Calculated properties

[SevenNet-0 (machine-learned potential)] ordered BaPb3Se2.5S1.5 (I4/mmm): volume = 30.8 Å³/atom
[rVV10] BiInTe3 (P21/m): volume = 40.2 Å³/atom
[PET-OMat-S (machine-learned potential)] AgBiNi2Pd4 (P4/mmm): volume = 15.6 Å³/atom
[r2SCAN] Cd2ZnSeTe2 (Cm): volume = 30.7 Å³/atom
[MACE-MPA-0 (machine-learned potential)] KO3Ru (P21/c): volume = 20.1 Å³/atom
[HSE06] ordered Cd0.25Hg0.25Zn0.5Te (I-4): volume = 32.0 Å³/atom
[HSE06+D3] cadmium dibromide (CdBr2) (P63mc): volume = 30.0 Å³/atom
[r2SCAN] CuIn4Y5 (P4/mmm): volume = 25.3 Å³/atom